Task: estimate the DFT-r2SCAN result for W in Pm-3n (A15-type structure, fully relaxed shear deformation in the (001)[010] system).
Answer: length of the most stretched W–W bond at 0% shear strain 2.823 Å, length of the most stretched W–W bond at 1.4% shear strain 2.841 Å, length of the most stretched W–W bond at 3.5% shear strain 2.868 Å, length of the most stretched W–W bond at 7% shear strain 2.915 Å, length of the most stretched W–W bond at 10.5% shear strain 2.963 Å and length of the most stretched W–W bond at 14% shear strain 3.012 Å

Task: estimate the r2SCAN+rVV10 result for the reaction O-Al(iBu)2* + NH3 → O-Al(iBu)(NH2)* + isobutane (co-reactant's ligand exchange; following O-H* + Al(iBu)3 → O-Al(iBu)2* + isobutane; the grafted Al is bonded to one O and one OH of the surface) on α-cristobalite SiO2(101) with a single-silanol density of 4.9 nm⁻² (calculated in a cell of 1.63 square nanometers).
Answer: zero-point energy correction to the activation barrier from the adsorbed state -0.12 eV, ZPE correction to the TS energy (relative to separated reactants) 0.01 eV and zero-point vibrational energy (ZPVE) correction to the energy of reaction, from separated reactants to separated products 0.07 eV

Task: estimate the optB88-vdW result for SnS2 in P-3m1 (1T polytype, pulled in tension in the [2-1-10] direction, other stresses relaxed) (remark: not checked against measurements; in r2SCAN+rVV10 an instability sets in before the peak).
Answer: critical engineering strain ε_c at peak tensile stress 27.5 %

Q: What does r2SCAN+rVV10 give for SiH2(NHtBu)2 adsorbed on Ge(100)-(2×1), with one OH and one H on each dimer, and every OH on the same side of the row (coverage 0.39 per nm², reacted: split into SiC8H22N2O (with OH from the surface, unbound) and H (on Ge), 1 Si-H bond opened) (remark: not checked against measurements; other products may be lower)?
A: The adsorption energy with surface reaction, referenced to the gas-phase molecule (exothermic negative) is -1.60 eV.

Task: estimate the DFT-r2SCAN result for Bi hopping between interstitial positions in Ta5N6 in P6_3/mcm (remark: not checked against measurements; the ideal crystal is unstable in this method; a lower path may be missing; may be a little too low, as the path may rely on the cell's periodic images).
Answer: migration barrier within the (001) plane 3.34 eV, upper bound on the migration barrier for three-dimensional diffusion 7.04 eV, dissolution energy of Bi at the rate-limiting saddle point (reference: bulk bismuth) 11.41 eV and diffusion barrier between interstitial sites, excluding paths that rest on a host atom's site 13.02 eV

Task: estimate the r2SCAN+rVV10 on rescaled rev-vdW-DF2 geometries result for one Zn atom filling a single Sc vacancy in the top atomic layer of the Sc-terminated (010) facet of ScSi (axes labelled so that c < a < b) (remark: the same calculation in rev-vdW-DF2 missed its lab check on pure metals).
Answer: substitution energy of Zn for Sc relative to bulk Zn and bulk Sc 2.17 eV and segregation energy ΔE_seg referenced to a like site 4.8 Å beneath the surface (negative values favour this site) -0.74 eV

Q: What does RPBE give for Nb self-diffusion along the Σ3 (112)[1-10] symmetric tilt grain boundary in bcc Nb (remark: the same calculation in r2SCAN missed its lab check)?
A: The migration activation energy of Nb monovacancies along [1-10] is 0.59 eV, the migration activation energy of Nb monovacancies along [11-1] is 0.36 eV and the energy barrier for migration of niobium self-interstitials parallel to [11-1] is 0.00 eV.

Q: What does RPBE ΔSCF on r2SCAN+rVV10 geometries give for a surface Ta atom (bonded to 5 N, and to O of the adsorbate; level with the adsorbate-free surface's top heavy atom) beside intact adsorbed NO on bare cubic TaN(100), distorted (coverage 0.65 per nm²) (remark: its lab check passed, but had no case like this; the thin slab distorts; the surface is metastable, as it has a lower form; the slab is probably too thin, so it may be 0.4 eV off; its calibration, in a metal, may not carry over; a bond of the surface opens)?
A: The binding energy of the Ta 4f7/2 photoemission line (zero at the Fermi level, calibrated using one measured line) is 24.20 eV.